According to DFT (r2SCAN), cubic MnRhCoGe [F-43m] ([111] axis strained by +2%, remaining dimensions unchanged) has an electronic DOS in a window of about ±0.2 eV centered on the Fermi energy of 0.279 states/eV per atom, a mean Fermi speed of 6.425 10⁵ m/s, a spin polarisation near the Fermi level of 67.19 %, a maximum local spin moment of 3.640 μ_B, an orbital moment of the most magnetic element of 0.017 μ_B and a strain-induced change in total energy of 5.103 meV atom⁻¹.
At the DFT (PBEsol) level, Ni3Au2AgBi2 [Amm2] shows an electronic DOS in a window of about ±0.2 eV centered on the Fermi energy of 0.540 states/eV per atom.
At the MS0 level, orthorhombic TiPSe [Immm] shows an electronic DOS in a window of about ±0.2 eV centered on the Fermi energy of 0.133 states/eV per atom.
At the DFT (r2SCAN) level, tetragonal Ca2Mg5Si3 [P4mm] shows an electronic DOS in a window of about ±0.2 eV centered on the Fermi energy of 0.216 states/eV per atom.
At the DFT-LDA level, cubic Cr6InSi [Pm-3] (-1% (001) biaxial strain) shows an electronic DOS in a window of about ±0.2 eV centered on the Fermi energy of 0.611 states/eV per atom.
According to hybrid DFT (HSE06), tetragonal WSi8 [I4/mmm] (keeping the WAl8 lattice) has an electronic DOS in a window of about ±0.2 eV centered on the Fermi energy of 0.311 states/eV per atom.
At the hybrid DFT (HSE06) level, tetragonal Ti4NbGa3 [I4/mmm] shows an electronic DOS in a window of about ±0.2 eV centered on the Fermi energy of 0.300 states/eV per atom.
According to OFR2, trigonal Ti2VSSe5 [P3m1] (+3% shear, axes [11-20] and [1-100]) has an electronic DOS in a window of about ±0.2 eV centered on the Fermi energy of 0.353 states/eV per atom, a spin polarisation near the Fermi level of 39.37 % and a maximum local spin moment of 1.237 μ_B.
At the DFT (PBEsol) level, FeRh2Pt3 [Cm] (on the lattice of FeCo2Pt3) shows an electronic DOS in a window of about ±0.2 eV centered on the Fermi energy of 1.345 states/eV per atom, a spin polarisation near the Fermi level of 2.06 % and a maximum local spin moment of 2.579 μ_B.
At the DFT (r2SCAN) level, orthorhombic In4N2PSb [Amm2] shows an electronic DOS in a window of about ±0.2 eV centered on the Fermi energy of 0.142 states/eV per atom.
At the BEEF-vdW level, monoclinic CuOF [C2/m] (remark: doubtful: the run may have ended in a false, metastable or unconverged electronic or spin state) shows an electronic DOS in a window of about ±0.2 eV centered on the Fermi energy of 0.916 states/eV per atom and a maximum local spin moment of 0.000 μ_B.
At the MN15-L level, Rb2KRuF6 [Fm-3m] (remark: doubtful: the average over energy may be far from the value at the Fermi level itself, and can even change the other way) shows an electronic DOS in a window of about ±0.2 eV centered on the Fermi energy of 0.808 states/eV per atom.
According to DFT (r2SCAN), cubic W3Ir [Pm-3n] (keeping the V3Ir lattice) has an electronic DOS in a window of about ±0.2 eV centered on the Fermi energy of 0.713 states/eV per atom.
According to DFT (r2SCAN), tetragonal Ta5VCr2 [I4/mmm] (+4.5% (110) biaxial strain) has an electronic DOS in a window of about ±0.2 eV centered on the Fermi energy of 1.154 states/eV per atom, a strain-induced change in total energy of 50.87 meV atom⁻¹ and a mean in-plane normal stress in the tension-positive convention of 12.03 GPa.
At the DFT (r2SCAN) level, cubic Ni6PtPd [Fm-3m] shows an electronic DOS in a window of about ±0.2 eV centered on the Fermi energy of 1.123 states/eV per atom, a spin polarisation near the Fermi level of -75.77 % and a maximum local spin moment of 0.922 μ_B.
According to optB88-vdW, tetragonal Ag8Ge [I4/mmm] has an electronic DOS in a window of about ±0.2 eV centered on the Fermi energy of 0.244 states/eV per atom.
At the DFT (r2SCAN) level, hexagonal Zr4B2SbS [P-6m2] shows an electronic DOS in a window of about ±0.2 eV centered on the Fermi energy of 0.404 states/eV per atom.
At the optB86b-vdW level, TiTaSTe3 [P3m1] shows an electronic DOS in a window of about ±0.2 eV centered on the Fermi energy of 0.686 states/eV per atom.
At the DFT (PBEsol) level, monoclinic CoMo2Si2 [C2/m] (keeping the CoTi2Si2 lattice) shows an electronic DOS in a window of about ±0.2 eV centered on the Fermi energy of 0.893 states/eV per atom.
At the DFT (PBEsol) level, rutile tantalum(IV) oxide (+2.25% uniaxial deformation along [100]) shows an electronic DOS in a window of about ±0.2 eV centered on the Fermi energy of 0.394 states/eV per atom, a strain-induced change in total energy of 2.797 meV atom⁻¹ and a σ_uniaxial (tensile > 0) of 3.673 GPa.
At the TPSS level, PdTeI2 [P21/m] (+2.25% shear strain between [100] and [010]) (remark: doubtful: this method may have relaxed the cell to another structure than the given one) shows an electronic DOS in a window of about ±0.2 eV centered on the Fermi energy of 0.088 states/eV per atom.
According to DFT-LDA, CsMoSeO6 [P312] has an electronic DOS in a window of about ±0.2 eV centered on the Fermi energy of 0.196 states/eV per atom.
At the OFR2 level, trigonal dimolybdenum nitride [P-31m] shows an electronic DOS in a window of about ±0.2 eV centered on the Fermi energy of 0.648 states/eV per atom.
At the OFR2 level, RuCoAg2Al6 [P3m1] shows an electronic DOS in a window of about ±0.2 eV centered on the Fermi energy of 0.352 states/eV per atom.
According to DFT (PBEsol), hexagonal HfNi7 [P-6m2] has an electronic DOS in a window of about ±0.2 eV centered on the Fermi energy of 1.537 states/eV per atom, a spin polarisation near the Fermi level of -45.11 %, a G_VRH of 72.02 GPa, an isotropic Young's modulus in the Voigt–Reuss–Hill (VRH) scheme of 193.8 GPa, an elastic stiffness coefficient c11 of 305.1 GPa and an elastic stiffness coefficient c12 of 169.3 GPa.
According to DFT (PBEsol), orthorhombic Hf3Cr2In3 [Immm] (remark: not the ground state) has an electronic DOS in a window of about ±0.2 eV centered on the Fermi energy of 0.867 states/eV per atom, a spin polarisation near the Fermi level of -19.29 %, a G_VRH of 48.22 GPa, an isotropic Young's modulus in the Voigt–Reuss–Hill (VRH) scheme of 126.4 GPa, a maximum local spin moment of 2.051 μ_B and a Poisson's ratio (Voigt–Reuss–Hill average) of 0.311.
At the LDA (VWN) level, cubic CrMn2Pd [Fm-3m] (keeping the CrMn2Ni lattice) (remark: doubtful) shows an electronic DOS in a window of about ±0.2 eV centered on the Fermi energy of 1.228 states/eV per atom, a mean Fermi speed of 2.284 10⁵ m/s, a spin polarisation near the Fermi level of -23.43 % and a maximum local spin moment of 2.823 μ_B.
At the LDA (VWN) level, tetragonal Fe2CrCSn [P4/mmm] (+2% (001) biaxial strain) shows an electronic DOS in a window of about ±0.2 eV centered on the Fermi energy of 0.963 states/eV per atom, a spin polarisation near the Fermi level of -11.55 % and a maximum local spin moment of 1.117 μ_B.
According to DFT (r2SCAN), tetragonal Zr3B2 [P4/mbm] has an electronic DOS in a window of about ±0.2 eV centered on the Fermi energy of 1.012 states/eV per atom, a G_VRH of 76.96 GPa, an isotropic Young's modulus in the Voigt–Reuss–Hill (VRH) scheme of 196.9 GPa, an elastic stiffness coefficient c11 of 256.5 GPa, an elastic stiffness coefficient c12 of 93.91 GPa and an elastic stiffness coefficient c13 of 105.5 GPa.
According to DFT (PBEsol), tetragonal ordered Mn3Si0.5Ge0.5C [I-42m] (remark: doubtful) has an electronic DOS in a window of about ±0.2 eV centered on the Fermi energy of 0.542 states/eV per atom, a spin polarisation near the Fermi level of 10.13 % and a maximum local spin moment of 1.510 μ_B.
According to DFT (PBEsol), monoclinic ordered PbZn0.5Hg0.5Te2 [P2/m] (at p = 3 GPa) has an electronic DOS in a window of about ±0.2 eV centered on the Fermi energy of 0.276 states/eV per atom.
At the DFT (r2SCAN) level, CrB-type VB [Cmcm] (-1.5% uniaxial strain along [010]) shows an electronic DOS in a window of about ±0.2 eV centered on the Fermi energy of 0.281 states/eV per atom, a mean Fermi speed of 4.058 10⁵ m/s, a strain-induced change in total energy of 4.315 meV atom⁻¹ and a σ_uniaxial (tensile > 0) of -10.24 GPa.